HSE06 gives a Li_Al center in wurtzite AlN (space group P63mc, No. 186) (charge 0, spin 1, about Cs symmetry, nucleus: Al with 4 N at 1.87 to 1.91 Å, 1.89 Å from the atom with the most spin, mean of 2 alike) (remark: the isotropic part lacks core polarization) a ²⁷Al isotropic hyperfine coupling constant of -13.1 MHz and a ²⁷Al anisotropic hyperfine constant b (A∥ = a + 2b) of 0.53 MHz.

r²SCAN predicts that an O atom (bonded to 2 Ga and 1 Zn; 3.09 Å from the defect) at an O vacancy (charge +2; the missing O was bonded to 1 In and 2 Ga; nearest metals Ga at 2.0 Å, In at 2.0 Å, Ga at 3.0 Å, Ga at 3.1 Å and Ga at 3.5 Å) in amorphous phase of In-Ga-Zn-O with 2:3:1 cation stoichiometry (remark: such values missed their lab check; a learned potential made the glass) has a ¹⁷O C_Q of 5.39 MHz and a quadrupolar asymmetry parameter ηQ of 0.30.

HSE06 predicts that a Rh_Ga center in beta-Ga2O3 (charge +2, spin 1, on the Ga site with 6 O at a mean 2.00 Å, about Cs symmetry, nucleus: O with 3 Ga at 1.92 to 2.10 Å and 1 Rh at 2.01 Å, 2.01 Å from the atom with the most spin, mean of 2 alike) has an isotropic ¹⁷O HFCC of 0.34 MHz, an electron–nuclear dipolar coupling constant T for ¹⁷O (A∥ = A_iso + 2T) of -2.71 MHz, an e²qQ/h for ¹⁷O of -4.04 MHz, an electric field gradient asymmetry parameter of 0.57, a Voronoi spin population of the atom of 0.012 electrons and a PAW-sphere p spin population of the atom of 0.007 electrons.

r²SCAN predicts that an O atom (bonded to 4 Zn; 3.81 Å from the defect) at two interstitial H from a split H2 (charge 0; as one H on metal and a hydroxyl; the metals nearest to either H are Zn at 1.6 Å, Zn at 2.3 Å, Zn at 2.4 Å, Zn at 2.4 Å and Zn at 2.6 Å) in amorphous In-Zn oxide (In:Zn = 1:3) (remark: such values missed their lab check; a learned potential made the glass) has a ¹⁷O C_Q of 0.82 MHz and a quadrupolar asymmetry parameter ηQ of 0.85.

optB88-vdW//rev-vdW-DF2 predicts that the reaction NH* + O* → OH* + N* on Al-terminated D023-ZrAl3(110) (remark: not checked against measurements) has a reaction energy with each species adsorbed separately of 0.76 eV.

r2SCAN on HSE06 geometries predicts that Al on Zr's site next to N on O's site in HfZrO4 (space group Pc) (polar orthorhombic phase, Hf and Zr in alternate (001) planes, charge -1, spin 1/2, on the O site with 1 Hf and 2 Zr at a mean 2.11 Å, about C1 symmetry, nucleus: N with 1 Al at 1.97 Å, 1 Hf at 2.22 Å and 1 Zr at 2.25 Å, part of the defect and with the most spin) has a CQ(¹⁴N) of 5.62 MHz and a Voronoi spin population of the atom of 0.859 electrons.

HSE06 predicts that Cr on Al's site in α-Al2O3 (space group R-3c) (charge +1, spin 1, about C1 symmetry, nucleus: Al with 6 O at 1.83 to 2.01 Å, 2.83 Å from the atom with the most spin, mean of 2 alike) (remark: the sign means little, as η is near 1) has a quadrupole coupling constant CQ(²⁷Al) of -2.24 MHz and an electric field gradient asymmetry parameter of 0.96.

r2SCAN+rVV10 gives an O atom (in OH; bonded to H, and to Pd of the surface; accepting an H bond from O) of reacted H2O2 (split into 2 × OH (on Pd)) on Pd(111) (clean surface) (surface concentration Γ = 0.95 nm⁻²) (remark: other products may be lower) a bond length d(O-H) of 0.96 Å, a bond length between adsorbate O and surface Pd of 2.00 Å, a H···A hydrogen-bond length (accepted from O) of 1.63 Å and a height relative to the topmost heavy atom of the surface before adsorption of 2.0 Å.

PBE0-D3(BJ)//ωB97X-D3(BJ) gives the gas-phase dissociative ionization e⁻ + CoCp(C2Me2)(CO) → Co(C2Me2)(CO)⁺ + Cp + 2 e⁻ (C2Me2: 2-butyne) (remark: not checked against measurements) a thermodynamic threshold (T = 0 K) of 8.97 eV.

RPBE ΔSCF on r2SCAN+rVV10 geometries gives a Sn atom (in C6H18N3Sn; bonded to 3 N, and to 2 Cu of the surface) of reacted Sn(NMe2)4 (split into C6H18N3Sn (on Cu) and C2H6N (on Cu)) on Cu(100) (clean surface) (surface concentration Γ = 0.99 nm⁻²) (remark: its lab check passed, but had no case like this; its calibration, in a metal, may not carry over; other products may be lower) a Sn 3d5/2 BE (vs. EF, one-point calibration to experiment) of 485.39 eV.

HSE06 on r2SCAN+rVV10 geometries predicts that polar o-HfO2 with 12.5% of the cations replaced by Gd and 3.12% of the O sites left vacant as compensation ((111) film, equibiaxial strain 0%, one SQS realization, cell contents Hf28Gd4O62) (remark: not checked against measurements; 4f levels left out) has a computed band gap Eg (counting any defect levels) of 5.38 eV.

HSE06 predicts that Sr on Zr's site next to a vacancy of O in monoclinic ZrO2 (space group P21/c) (charge -1, spin 1/2, on the O site with 3 Zr at a mean 2.09 Å, about C1 symmetry, nucleus: Zr with 6 O at 2.00 to 2.28 Å, 3.59 Å from the atom with the most spin) (remark: hardly checked against measurements for such a metal; much of the isotropic part may be the PAW potential's error; the isotropic part is numerically unsure by about 3 MHz; the orbital term is left out, and may be large; the isotropic part lacks core polarization) has a ⁹¹Zr principal hyperfine coupling constant of smallest magnitude of -48.8 MHz, an A(⁹¹Zr) principal value (middle in magnitude) of -51.9 MHz and an A(⁹¹Zr) principal value (largest in magnitude) of -90.6 MHz.